First-principles data

rutile-type TiO2 with 3 V and 1 Li substituted on the Ti sublattice per 16-formula-unit cell, most stable of the configurations tested, unstressed P1 structure, axes as in ideal rutile with a ≤ b
functional: PBEsol on r²SCAN+rVV10 geometries
remark: not checked against measurements
average Born effective charge of Ti along the a axis: 6.03 e
mean Born effective charge Z*_bb of Ti: 6.03 e
mean Born effective charge Z*_cc of Ti: 7.44 e
average Born effective charge of V along the a axis: 5.88 e
mean Born effective charge Z*_bb of V: 5.87 e
mean Born effective charge Z*_cc of V: 5.81 e

TiO2:Ce (rutile, 1 Ce_Ti in 16 f.u.), stress-free, space group Cm, the ideal rutile cell's axes a ≤ b
functional: PBEsol on r²SCAN+rVV10 geometries
remark: not checked against measurements; the rutile cell can't hold a distortion that may lower it
average Born effective charge of Ti along the a axis: 6.12 e
mean Born effective charge Z*_bb of Ti: 6.12 e
mean Born effective charge Z*_cc of Ti: 7.50 e
average Born effective charge of Ce along the a axis: 5.64 e
mean Born effective charge Z*_bb of Ce: 5.72 e
mean Born effective charge Z*_cc of Ce: 6.96 e

anatase TiO2 with 1 W for Ti and 2 N for O in 16 formula units, lowest arrangement found, stress-free, space group Pm, the ideal anatase cell's axes a ≤ b
functional: PBEsol on r²SCAN+rVV10 geometries
remark: not checked against measurements
average Born effective charge of Ti along the a axis: 6.59 e
mean Born effective charge Z*_bb of Ti: 6.52 e
mean Born effective charge Z*_cc of Ti: 5.73 e
average Born effective charge of W along the a axis: 6.38 e
mean Born effective charge Z*_bb of W: 7.04 e
mean Born effective charge Z*_cc of W: 6.11 e

Ruddlesden-Popper-type Sr4Ti3O10 with lead substituting for 1 of the strontium atoms in 2 formula units, stress-relaxed, space-group P1, aristotype Ruddlesden-Popper axes labelled so that a ≤ b
functional: PBEsol on r²SCAN+rVV10 geometries
remark: not checked against measurements
average Born effective charge of Ti along the a axis: 7.15 e
mean Born effective charge Z*_bb of Ti: 7.00 e
mean Born effective charge Z*_cc of Ti: 6.36 e
average Born effective charge of O along the a axis: -3.19 e
mean Born effective charge Z*_bb of O: -3.14 e
mean Born effective charge Z*_cc of O: -3.03 e

BaTiO3-based perovskite alloy with 4 Bi on the Ba sublattice and 4 Sc on the Ti sublattice per 8 formula units, monoclinic Cc, single special quasirandom structure at zero stress, pseudocubic axes a ≤ b ≤ c
functional: PBEsol on r²SCAN+rVV10 geometries
remark: not checked against measurements
average Born effective charge of Ti along the a axis: 5.34 e
mean Born effective charge Z*_bb of Ti: 5.34 e
mean Born effective charge Z*_cc of Ti: 4.85 e
average Born effective charge of Sc along the a axis: 4.34 e
mean Born effective charge Z*_bb of Sc: 4.34 e
mean Born effective charge Z*_cc of Sc: 4.32 e

(100) TiO2/SnO2 SL (anatase), 2 and 2 cation planes in turn, stress-free, space group Pmna, the ideal anatase cell's axes
functional: PBEsol on r²SCAN+rVV10 geometries
remark: not checked against measurements
average Born effective charge of Ti along the a axis: 5.12 e
mean Born effective charge Z*_bb of Ti: 5.82 e
mean Born effective charge Z*_cc of Ti: 5.41 e
average Born effective charge of Sn along the a axis: 4.98 e
mean Born effective charge Z*_bb of Sn: 4.18 e
mean Born effective charge Z*_cc of Sn: 4.17 e

Ruddlesden-Popper-type Sr5Ti4O13 with barium substituting for 4 of the strontium atoms in 2 formula units, lowest arrangement found, stress-free, space group Fmm2, the ideal Ruddlesden-Popper cell's axes a ≤ b
functional: PBEsol on r²SCAN+rVV10 geometries
remark: not checked against measurements
average Born effective charge of Ti along the a axis: 6.89 e
mean Born effective charge Z*_bb of Ti: 6.89 e
mean Born effective charge Z*_cc of Ti: 6.29 e
average Born effective charge of O along the a axis: -3.11 e
mean Born effective charge Z*_bb of O: -3.11 e
mean Born effective charge Z*_cc of O: -2.99 e